Within PET-OMAD-S (machine-learned potential), YSc2AlN4 (P1, no. 1) (P1-ordered, unlike-pair fraction 50%) is found to have an energy per atom referenced to the Cm-ordered phase with 54% unlike pairs of 13.18 meV/atom.